With HSE12s, we obtain for the (100) face of CaMg$_{5}$Cu$_{2}$ intermetallic (No. 71) (10.2 Å slab) (remark: doubtful) a density of states within about 0.2 eV of the Fermi level of 0.544 states/eV per atom.
With r2SCAN+D3(BJ), we obtain for As substituting for S (site 5 of 10) in W4MoS10 (R3m) (1 in 30) a calculated widest gap near the Fermi level of 0.640 eV and a calculated gap between filled and empty levels of 0.000 eV.
With PBEsol, we obtain for Sc$_{4}$Pd$_{2}$AuGa intermetallic (No. 166) (remark: without LO-TO splitting) a top optical phonon of 233 cm-1.
Calculations on AuPS$_{2}$ (No. 6) with PET-OMat-S+D3(BJ) (machine-learned potential) (remark: without LO-TO splitting) yield a top optical phonon of 544 cm-1.
Calculations on the (001) surface of V10Mo (C2/m) (16.8 Å film) with r²SCAN yield a surface energy of 3.1 J/m2.
With HSE06+D3(BJ), we obtain for InGa$_{2}$TeSe$_{2}$ (No. 8) a calculated band gap of 1.3 eV.
With HSE06, we obtain for Ga7P3As4 (Imm2) a calculated widest gap near the Fermi level of 1.820 eV and a calculated gap between filled and empty levels of 1.820 eV.
Calculations on BaIrPdIn$_{2}$ intermetallic (No. 129) with LDA yield a density of states within about 0.2 eV of the Fermi level of 0.546 states/eV per atom.
Calculations on substitutional Au on the Pd site (AuPd) in MgPd$_{2}$Ag intermetallic (No. 123) (on 1 of 16 sublattice sites) with PBEsol (remark: doubtful: the average over energy may be far from the value at the Fermi level itself, and can even change the other way) yield a density of states within about 0.4 eV of the Fermi level of 0.353 states/eV per atom.
With PBEsol, we obtain for Nb6SnPb (Pm-3) an energy of formation of -0.1 eV/atom.
With PBEsol, we obtain for Ba$_{3}$AuAg$_{3}$ intermetallic (No. 12) an elastic Debye temperature of 145.5 K.
Calculations on the (100) face of CaNi$_{2}$P$_{4}$ (calcium nickel phosphide) (No. 70) (3.8 Å slab) with PBEsol yield a surface energy of 0.9 J/m2.
Calculations on a (100)-oriented film of VRhAs (vanadium rhodium arsenide) (approximately 12 Å thick) with PBEsol (remark: doubtful) yield a net moment of 0.0 μB/atom.
With HSE06, we obtain for Cs$_{2}$K$_{2}$Zn$_{4}$SbP$_{3}$ (No. 8) (remark: doubtful: it includes the strain energy of another functional's geometry) an energy of mixing from CsKZn2Sb2 and CsKZn2P2 in the P-3m1 structure of 26.46 meV/atom.
Calculations on substitutional Sn on the Mn site (SnMn) (next to 3 F and 3 S) in LiMn$_{3}$S$_{4}$F$_{2}$ (No. 164) (on 1 of 9 sublattice sites) with HSE06 (remark: doubtful: it includes the strain energy of another functional's geometry) yield a substitution energy of 1.0 eV.
Calculations on the (100) face of KNaGdTaO$_{5}$ (No. 129) (5.6 Å slab) with HISS yield a calculated band gap of 4.8 eV.
Calculations on the (11$\bar{2}$0) face of V$_{2}$Ru intermetallic (No. 164) (8.4 Å slab) with MACE-MPA-0 (machine-learned potential) yield a surface energy of 2.4 J/m2.
Calculations on a neutral vacancy on the Zr sublattice (VZr) (site 2 of 2) in MgZr$_{3}$N (magnesium zirconium nitride) (No. 47) (30-atom supercell, elemental reference states) with HSE06 (remark: doubtful: it includes the strain energy of another functional's geometry) yield a defect formation energy of 2.9 eV.
Calculations on LaCrOSe2 (C2/m) with r²SCAN yield a density of states within about 0.4 eV of the Fermi level of 0.071 states/eV per atom, a spin polarisation near the Fermi level of 63.07 % and a largest spin moment on one atom of 3.082 μB.
With PBEsol, we obtain for neutral B at an interstitial site (B$_{\mathrm{i}}$) in ScPtZn intermetallic (No. 63) (36-atom host supercell) a density of states within about 0.4 eV of the Fermi level of 0.493 states/eV per atom.
Calculations on the (100) face of InAl$_{2}$As$_{2}$Sb (No. 119) (8.5 Å slab) with HSE03 yield a calculated band gap of 1.3 eV.
Calculations on Cu$_{4}$Bi$_{4}$Hf$_{2}$O$_{8}$SeS$_{3}$ (No. 38) with PBEsol (remark: doubtful: the cell and its end members may not have kept one structure) yield an energy of mixing from Cu2Bi2HfO4Se2 and Cu2Bi2HfO4S2 in the I4/mmm structure of 1.536 meV/atom.
With PBEsol, we obtain for substitutional Ti on the vanadium site (Ti$_{\mathrm{V}}$) in Ta$_{2}$VRu$_{5}$ intermetallic (No. 55) (on 1 of 4 sublattice sites) a density of states within about 0.4 eV of the Fermi level of 0.584 states/eV per atom.
Calculations on Y2Sb4O8BrCl (I4/mmm) with HSE06 yield a calculated band gap of 1.5 eV.
With r²SCAN, we obtain for the (11$\bar{2}$0) face of InAlBP$_{3}$ (No. 156) (5.6 Å slab) an electron affinity of 4.3 eV.
Calculations on substitutional Ag on the Ca site (AgCa) in CaCuO$_{2}$ (calcium copper oxide) (No. 123) (on 1 of 8 sublattice sites) with PBEsol yield a density of states within about 0.4 eV of the Fermi level of 0.333 states/eV per atom.
Calculations on YAgSeTe (No. 35) with r²SCAN yield a lattice constant a of 9.457 Å, a lattice constant b of 10.37 Å and a lattice constant c of 4.424 Å.
Calculations on Au$_{2}$Ga$_{2}$Sn intermetallic (No. 194) with HISS yield a density of states within about 0.2 eV of the Fermi level of 0.273 states/eV per atom.
Calculations on In$_{7}$Te (indium telluride) (No. 225) with r²SCAN yield a density of states within about 0.4 eV of the Fermi level of 0.426 states/eV per atom.
Calculations on substitutional Ga on the Ge site (GaGe) in Li$_{2}$CdGeO$_{4}$ (No. 31) (on 1 of 4 sublattice sites) with revTPSS yield a net spin moment of the cell of 1 μB and a largest spin moment on one atom of 0.382 μB.
With PBEsol, we obtain for K$_{4}$Ag$_{2}$Au$_{2}$Se$_{3}$S (No. 44) a bulk modulus of 36 GPa.
With PBE0, we obtain for SnPbSeTe (No. 5) a calculated band gap of 1.0 eV.